formula	symmetry	system	theory	remark	result	expt.
CuAu-ordered Ga2AsSb	P-4m2	on the lattice of Ga2PSb	DFT-PBE	-	elastic constant C44 44.06 GPa	-
B2 MgY	Pm-3m	-	DFT (LDA)	-	elastic constant C44 44.92 GPa; Poisson's ratio (Hill average) 0.274; longitudinal speed of sound in a polycrystal 4.653 km/s; transverse speed of sound in a polycrystal 2.597 km/s; elastic Debye temperature 292.6 K	C44 = 39 GPa
Zn4S2SeTe	P3m1	-	PET-OMat-S (machine-learned potential)	-	elastic constant C44 22.14 GPa; Poisson's ratio (Hill average) 0.302; longitudinal speed of sound in a polycrystal 4.352 km/s; transverse speed of sound in a polycrystal 2.317 km/s; elastic Debye temperature 269.8 K	-
InBP2	P-4m2	-	PET-OMat-S (machine-learned potential)	-	elastic constant C44 67.73 GPa; Poisson's ratio (Hill average) 0.282; Vickers hardness (empirical estimate) 7.149 GPa; longitudinal speed of sound in a polycrystal 6.011 km/s; transverse speed of sound in a polycrystal 3.312 km/s; elastic Debye temperature 419.0 K	-
Ga3AlP3Sb	P3m1	-	MACE-MPA-0 (machine-learned potential)	-	elastic constant C44 32.28 GPa; Poisson's ratio (Hill average) 0.285; Vickers hardness (empirical estimate) 5.184 GPa; longitudinal speed of sound in a polycrystal 5.309 km/s; transverse speed of sound in a polycrystal 2.911 km/s; elastic Debye temperature 339.3 K	-
MgCd4O5 (magnesium cadmium oxide)	R3m	-	SevenNet-l3i5+D3(BJ) (machine-learned potential)	-	elastic constant C44 14.62 GPa; Poisson's ratio (Hill average) 0.415; longitudinal speed of sound in a polycrystal 4.727 km/s; transverse speed of sound in a polycrystal 1.804 km/s; elastic Debye temperature 242.7 K	-
YSc2N3 (yttrium scandium nitride)	P-3m1	-	PET-OMat-S+D3(BJ) (machine-learned potential)	-	elastic constant C44 145.5 GPa; Poisson's ratio (Hill average) 0.194; longitudinal speed of sound in a polycrystal 8.692 km/s; transverse speed of sound in a polycrystal 5.358 km/s; elastic Debye temperature 763.4 K	-
SrAl2ZrO6 (strontium aluminum zirconium oxide)	P4/mmm	-	SevenNet-l3i5 (machine-learned potential)	-	elastic constant C44 122.6 GPa; Poisson's ratio (Hill average) 0.251; longitudinal speed of sound in a polycrystal 7.996 km/s; transverse speed of sound in a polycrystal 4.612 km/s; elastic Debye temperature 700.3 K	-
KNiO2 (potassium nickel oxide)	I-42d	-	PET-OMat-S (machine-learned potential)	-	elastic constant C44 19.29 GPa; Poisson's ratio (Hill average) 0.360; longitudinal speed of sound in a polycrystal 4.636 km/s; transverse speed of sound in a polycrystal 2.169 km/s; elastic Debye temperature 292.8 K	-
WNbO4 (tungsten niobium oxide)	P-421m	-	CHGNet 0.3.0 (machine-learned potential)	doubtful: it relaxed to a cell whose proportions differ from the given one's by over 8%	elastic constant C44 38.40 GPa; Poisson's ratio (Hill average) 0.387	-
BaAl2HfO6 (barium aluminum hafnium oxide)	P4/mmm	-	MACE-MPA-0+D3(BJ) (machine-learned potential)	-	elastic constant C44 99.33 GPa	-
CdHgSSe	P3m1	-	DFT-PBEsol	doubtful	elastic constant C44 12.65 GPa; Poisson's ratio (Hill average) 0.381; longitudinal speed of sound in a polycrystal 3.375 km/s; transverse speed of sound in a polycrystal 1.480 km/s; elastic Debye temperature 166.1 K	-
AlInGa2O6 (aluminum indium gallium oxide)	R3	-	MACE-MPA-0 (machine-learned potential)	-	elastic constant C44 72.31 GPa; Poisson's ratio (Hill average) 0.307; longitudinal speed of sound in a polycrystal 7.013 km/s; transverse speed of sound in a polycrystal 3.704 km/s; elastic Debye temperature 564.8 K	-
Ga2AlP2N	P3m1	-	DFT-PBE	doubtful	elastic constant C44 48.96 GPa; Poisson's ratio (Hill average) 0.292; Vickers hardness (empirical estimate) 6.951 GPa; longitudinal speed of sound in a polycrystal 6.361 km/s; transverse speed of sound in a polycrystal 3.445 km/s; elastic Debye temperature 442.6 K	-
Ga6As	R-3m	-	PET-OMAD-S (machine-learned potential)	-	elastic constant C44 20.88 GPa; Poisson's ratio (Hill average) 0.288; longitudinal speed of sound in a polycrystal 3.795 km/s; transverse speed of sound in a polycrystal 2.071 km/s; elastic Debye temperature 240.8 K	-
W3MoCrN5 (tungsten molybdenum chromium nitride)	P3m1	-	SevenNet-l3i5 (machine-learned potential)	-	elastic constant C44 32.87 GPa; Poisson's ratio (Hill average) 0.401; longitudinal speed of sound in a polycrystal 5.975 km/s; transverse speed of sound in a polycrystal 2.425 km/s; elastic Debye temperature 378.1 K	-
InAgO (indium silver oxide)	P4/mmm	-	rev-vdW-DF2	-	elastic constant C44 4.29 GPa	-
Zn2HfSnO6 (zinc hafnium tin oxide)	R3	-	SevenNet-0 (machine-learned potential)	-	elastic constant C44 66.97 GPa; Poisson's ratio (Hill average) 0.325; longitudinal speed of sound in a polycrystal 5.986 km/s; transverse speed of sound in a polycrystal 3.051 km/s; elastic Debye temperature 447.1 K	-
SnSi5Ge6	P3m1	-	GFN1-xTB (tight binding)	-	elastic constant C44 29.68 GPa; Poisson's ratio (Hill average) 0.298; Vickers hardness (empirical estimate) 5.069 GPa; longitudinal speed of sound in a polycrystal 5.384 km/s; transverse speed of sound in a polycrystal 2.886 km/s; elastic Debye temperature 333.3 K	-
RuCuAl4 intermetallic	P4/mmm	-	PET-OMat-S (machine-learned potential)	-	elastic constant C44 44.81 GPa; Poisson's ratio (Hill average) 0.291; longitudinal speed of sound in a polycrystal 6.188 km/s; transverse speed of sound in a polycrystal 3.361 km/s; elastic Debye temperature 435.7 K	-
TiNiSi (titanium nickel silicide)	F-43m	-	DFT-PBE	-	elastic constant C44 102.3 GPa; Poisson's ratio (Hill average) 0.253; longitudinal speed of sound in a polycrystal 7.364 km/s; transverse speed of sound in a polycrystal 4.233 km/s; elastic Debye temperature 574.7 K	-
CdI2-type tin diselenide	-	-	DFT (LDA)	-	elastic constant C44 12.58 GPa; Poisson's ratio (Hill average) 0.289	-
FeCo2Pt2 intermetallic	I4/mmm	-	EAM (force field)	doubtful: it relaxed to a cell whose proportions differ from the given one's by over 8%	elastic constant C44 103.9 GPa; Poisson's ratio (Hill average) 0.376; longitudinal speed of sound in a polycrystal 4.529 km/s; transverse speed of sound in a polycrystal 2.019 km/s; elastic Debye temperature 294.2 K	-
In3GaSb2As2	P-4m2	-	DFT-r2SCAN	doubtful	elastic constant C44 33.04 GPa; Poisson's ratio (Hill average) 0.307; Vickers hardness (empirical estimate) 3.459 GPa; longitudinal speed of sound in a polycrystal 3.854 km/s; transverse speed of sound in a polycrystal 2.033 km/s; elastic Debye temperature 217.2 K	-